Crystal; Space group; Functional; ΔEf [eV atom⁻¹]
hexagonal Ag₉Au₆KRb₂; P6/mmm; r2SCAN; -0.1